Computed values

diffusion of the pair of substitutional S and a vacancy on Si sites along the Σ11 (113)[1-10] symmetric tilt grain boundary in fluorite CoSi2 | r²SCAN (remark: not checked against measurements) | defect formation energy at the boundary minus that of the same defect in bulk CoSi$_{2}$ -1.52 eV